Calculated properties

[r2SCAN with a full core hole] amorphous 3:2:1 indium-gallium-zinc oxide, mean spectrum of 8 random O atoms, defect-free, melt-quenched sample 4, broadened by 1 eV, energy scale aligned to the experimental peak of ZnO (remark: such values missed their lab check; a learned potential made the glass): O K-edge absorption threshold (taken at a cross-section of 0.25 Mb) = 532.00 eV, absorption-weighted mean photon energy ⟨E⟩ at the O K edge from 528 to 548 eV = 538.52 eV, O K-edge absorption peak energy (single peak) = 534.3 eV
[r2SCAN+rVV10] a-HfSiO4, reaction Hf-O + CH3OH → Hf-OCH3 + H-O of one molecule with one Hf-O bond, site: 2.19 Å Hf–O bond (typical), attacked Hf CN 7 (O), leaving O with 1 Si and 2 Hf neighbours at 87° and 136° to the bond, end point of the reaction (remark: a learned potential made the glass; other bonds change too; the attacked bond doesn't fully break): r(Hf_attacked–O_leaving) = 2.67 Å, internuclear distance r between the attacked hafnium and the oxygen of the attacking molecule = 2.08 Å, separation between the incoming molecule's O and the transferred H = 2.97 Å, d(O_leaving–H_transferred) = 1.01 Å
[rev-vdW-DF2] gaseous Mn(hfac)2(H2O)2, from the crystal with space group C2/c, Z = 2 per primitive cell, ordered model of the disordered structure: dipole moment = 4.34 D, average manganese–oxygen bond length = 2.140 Å
[r²SCAN] amorphous 1:4:1 indium-gallium-zinc oxide, O atom (bonded to 3 Ga; 3.71 Å from the defect) at an O vacancy holding one H (charge -1; as H on metal; the missing O was bonded to 2 Ga and 1 Zn; nearest metals Ga at 1.3 Å, Ga at 1.7 Å, Zn at 2.1 Å, Ga at 3.0 Å and Ga at 3.5 Å) (remark: not checked against measurements; a learned potential made the glass; metals trap two of the electrons, and in HSE06 such forms are almost never as stable as charge +1; without the cell's charged background, about 0.2 eV higher per unit of positive charge; with the core hole its sign may differ): initial-state O 1s core-level binding energy shift relative to the O average in the defect-free film = -0.26 eV, O 1s BE shift (initial state only, same atom, defective minus pristine) = 0.02 eV
[r2SCAN on HSE06 geometries] HZO [No. 7], defect pair of a Si dopant on a Hf site and a W dopant on a Hf site (SiHf–WHf), polar orthorhombic phase, Hf and Zr in alternate (001) planes, charge -1, spin 3/2, about C1 symmetry, nucleus: W with 6 O at 2.06 to 2.18 Å, part of the defect and with the most spin: net unpaired spin inside the atomic Voronoi polyhedron = 2.131 electrons
[r²SCAN] cubic Zn4SeS3 [No. 215], Pd dopant on a Zn site (PdZn), ordered alloy: minimum Pd–S interatomic distance in charge state 0 = 2.39 Å, off-centre displacement of the Pd atom at charge 0 = 0.26 Å, minimum Pd–S interatomic distance in charge state -1 = 2.35 Å, off-centre displacement of the Pd atom at charge -1 = 0.40 Å, minimum Pd–S interatomic distance in charge state -2 = 2.39 Å, off-centre displacement of the Pd atom at charge -2 = 0.86 Å
[RPBE//r2SCAN+rVV10] otherwise H-passivated Ge(001)-2×1 surface, reaction SiH2Cl2(g) → SiH2Cl* + Cl* (dissociative adsorption; SiH2Cl goes to the Ge atom and Cl to the B atom) at the two atoms of one dimer (bare Ge and bare B), 2.56 nm² supercell (remark: not checked against measurements): energy of adsorption before reaction, with negative values for bound states = 0.36 eV
[ωB97M-V/C-PCM//B3LYP-D4] breaking of the Ga-N bond in a cluster model of GaN, GaCl2(H2O)-NHGa(OH)2(H2O), on reaction with F⁻ in the aqueous phase, extra explicit waters: 3, etchant: 1 M, path: new group binds to the metal first (remark: this method missed its lab check; the change with temperature is unreliable; the metal has fewer neighbors than in many solids, so may react far more easily than its film; the metal may hold too few waters; ωB97M-V's barriers on metals are below measured ones; forms with a further bridge, which can be much lower, were left out): log10(k_Eyring/s⁻¹) per bond at 80 °C with 1 mol/L etchant = 7.1
[r²SCAN] wurtzite GaN [P63mc], Mg on Ga's site next to Si on Ga's site, in its lowest form at each charge (remark: not checked against measurements): relaxation volume in charge state 0 = -2.7 Å³, slope of the defect formation energy versus biaxial strain in the (001) plane (tensile positive) for charge state 0 = 32 meV/%, lowest slope of formation energy vs. tensile strain among defect orientations, uniaxial stress along [100], charge 0 = 0 meV/%, maximum ∂E_form/∂ε over orientations, uniaxial tension along [100] with lateral relaxation, charge state 0 = 16 meV/%
[r2SCAN+rVV10] amorphous Si28B6P4O75 (BPSG, 3 B : 2 P : 14 Si), reaction Si-O + HCl → Si-Cl + H-O of one molecule with one Si-O bond, one bond selected for low ETS, r = 1.61 Å, CN(attacked Si) = 4 O, CN(leaving O) = 2 Si, θ(Si–O–Si) = 140° (remark: this method missed its lab check on reaction energies; the glass is a bond-switching model; the attacked bond doesn't fully break): reaction free energy (25 °C, 1 bar of each gas) = 1.03 eV, reaction free energy (400 °C, 1 bar of each gas) = 1.63 eV, reaction free energy (900 °C, 1 bar of each gas) = 2.39 eV
[a mean-field microkinetic model on r2SCAN+rVV10//rev-vdW-DF2 (worse than guessing on published processes)] thermal ALD CoAl film on a CoAl(110) substrate with mixed Al/Co termination, dosed with Co(tetramethylethylenediamine)Cl2, then Al(CH3)2Cl, then H2, doses: 10 Pa for 2 s then 100 Pa for 10 s then 100 Pa for 10 s, with 5 s purges, tmeda: tetramethylethylenediamine (remark: this model missed its lab check; the model has no sink for the precursor's carbon, so any that stays limits growth; the slab's lower magnetic state isn't used; self-limited growth): net growth per cycle (GPC) of Al at 400 °C = 2.0 atoms/nm², net growth per cycle (GPC) of Co at 400 °C = 1.7 atoms/nm²
[HSE] o-hafnium oxide [No. 29], defect pair of an Y dopant on a Hf site and an interstitial H atom (Y_Hf–H_i), minimum-energy configuration at every charge state (remark: not checked against measurements): lowest eigenvalue of the elastic dipole tensor in charge state 0 (positive for lattice expansion) = 7.9 eV, second-largest principal component of the elastic dipole tensor for charge state 0 (positive if the defect expands the lattice) = 11.7 eV, P1 in the 0 charge state (elastic dipole principal values ordered P1 ≥ P2 ≥ P3, positive for dilatation of the crystal) = 13.3 eV
[HSE] Si replacing Ga near the interface of an amorphous Al2O3 layer on amorphous InGa3Zn2O8, layer: amorphous InGa3Zn2O8, distance from interface 1: 0.3 Å, bonded atoms: 4 O (remark: one site in one model): integrated spin density in charge state +1 = 0.00 μ_B, d(Si–O), shortest bond of the Si atom, q = +1 = 1.631 Å, IAO charge of the Si atom, charge state +1 = 1.73 e
[transition-state theory on ωB97M-V//r2SCAN+rVV10 with a CCSD(T) cluster correction] amorphous SiO2 bearing 1.4 free OH groups per nm², ligand transfer O* + SOF2 → O-SOF* + F*, which hands F to a top Si atom (originally bonded to 4 O), 1.45 nm² supercell (remark: not checked against measurements; one patch of a glass that a learned potential made; the site is in a strained three-membered ring; the surface is metastable, as it has a lower form): log10 of the rate in s⁻¹ at which a free site reacts over the barrier with the gas at 1 Torr, 150 °C = -13.3, log10 of the rate in s⁻¹ at which a free site reacts over the barrier with the gas at 1 Torr, 250 °C = -10.6, log10 of the rate in s⁻¹ at which a free site reacts over the barrier with the gas at 1 Torr, 350 °C = -8.8, log10 of the rate constant (s⁻¹) from the adsorbed state at 150 °C = -6.9, log10 of the rate constant (s⁻¹) from the adsorbed state at 250 °C = -3.3, log10 of the rate constant (s⁻¹) from the adsorbed state at 350 °C = -0.9
[harmonic transition-state theory on r2SCAN+rVV10//rev-vdW-DF2] H2* → 2 H* on the (100) facet of RuAl, Al-terminated and precovered with 5.6 Cl per nm², supercell area of 1.07 nm² (remark: the same calculation in rev-vdW-DF2 missed its lab check on clean surfaces' barriers; the search may have missed a lower arrangement of the layer): log10(kf/s⁻¹) at 200 °C = 1.9, log10(kf/s⁻¹) at 300 °C = 3.7, log10(kf/s⁻¹) at 400 °C = 4.9, log10 of the backward rate constant in site⁻¹ s⁻¹ at 300 °C and unit coverages = -2.5, log10 of the reactive sticking probability at 300 °C, assuming no blocking by the layer = -8.8
[r2SCAN molecular dynamics] initially bare Mo(110), then modified (added N: 14.3 per nm²), recoil ejection of N from the surface, kick along the outward normal to the N atom, which has 2 N-Mo bonds to the surface and is outermost, 0.84 nm² cell at 0 K, one trajectory after a recoil of 8.372 eV: maximum force opposing ejection of the N atom = 6.03 eV/Å, upward displacement of the N atom at maximum force = 0.71 Å, trajectory angle to the surface normal upon detachment of the nitrogen = 40 °, kinetic energy of the outgoing nitrogen atom transverse to the surface normal as it comes free = 0.50 eV, slab KE as N clears the surface = 0.27 eV, max. displacement in the slab as the N gets clear = 0.27 Å
[HSE06 on r2SCAN geometries] amorphous gallium zinc oxide with an atomic Ga:Zn ratio of 1:1, O atom (bonded to 2 Ga and 1 Zn; 3.99 Å from the defect) at interstitial H (charge -1; as a hydroxyl; nearest metals Ga at 2.5 Å, Zn at 2.6 Å, Zn at 2.8 Å, Zn at 2.8 Å and Ga at 3.1 Å) (remark: such values missed their lab check; a learned potential made the glass; metals trap two of the electrons; includes a lasting rearrangement of the glass): ¹⁷O QCC (C_Q) = 4.74 MHz
[DLPNO-CCSD(T)/CBS//B3LYP-D4 plus ωB97M-V/SMD solvation] Si–P rupture in SiF3–PH2 by OH⁻ in aqueous medium (cluster model, Si:P), 3 additional explicit water molecules, 1 M etchant, associative mechanism (remark: this method missed its lab check; the change with temperature is unreliable): log10(k_Eyring/s⁻¹) per bond at 80 °C with 1 mol/L etchant = 5.2
[r2SCAN+rVV10] polar orthorhombic (Pca21) Hf0.75Zr0.25O2 with Gd on 6.25% of the cation sites and compensating vacancies on 1.56% of the O sites, stress-free, one quasi-random Hf23Zr7Gd2O63 cell, uniform polarization reversal with the polar and spacer layers swapping roles: mean anion displacement relative to the cations = 0.543 Å, average dynamical charge per anion along the switching path = -1.95 e
[HSE06 on r2SCAN geometries] amorphous indium zinc oxide with an atomic In:Zn ratio of 2:1, O atom (bonded to 2 In and 1 Zn; to 3 In and 1 Zn without the defect; 3.01 Å from the defect) at an O vacancy (charge 0; the missing O was bonded to 3 In; nearest metals In at 1.3 Å, In at 1.7 Å, In at 3.4 Å, Zn at 3.5 Å and In at 3.5 Å) (remark: such values missed their lab check; a learned potential made the glass; the structure isn't a minimum in HSE06; it may ionize in a larger cell; includes a lasting rearrangement of the glass): ¹⁷O QCC (C_Q) = 2.70 MHz
[ωB97X-D3(BJ)] gas-phase TaH2(CH3O)3···BH3 adduct formed prior to ligand exchange to TaH3(CH3O)2 and BH2OCH3, total electron spin 0: distance between the B and O atoms that become bonded in the reaction = 2.95 Å, MBO of the B–O bond that forms in the reaction = 0.00
[HSE06 on r2SCAN geometries] amorphous gallium zinc oxide with an atomic Ga:Zn ratio of 2:1, O atom (bonded to 2 Ga and 1 Zn at 1.84 to 2.01 Å), sample 5, generated by quenching, no defect introduced (remark: such values missed their lab check; a learned potential made the glass): ¹⁷O QCC (C_Q) = 6.25 MHz
[optB86b-vdW] bilayer of GaSe-type Ga2SSe (S-Ga-Ga-Se from the bottom) on SnS2 in AbC AbbA stacking, atomic planes listed from the bottom, A/B/C for anions, layers strained to share one in-plane unit cell (remark: not checked against measurements): computed electronic band gap = 0.87 eV
[GGA-PBEsol] cobalt cluster (n = 4) on a bare monoclinic-phase WO3(001) substrate, most stable cluster geometry obtained, surface reaction not included (remark: the same calculation in r2SCAN+rVV10 missed its lab check; may include a change of the surface itself; an atom lies within the surface; includes the cost of raising sunken adatoms to the surface): cluster binding energy per atom vs. separated adatoms on the surface (positive = bound) = -0.10 eV, dissociation energy for loss of one atom as an isolated adatom = 0.43 eV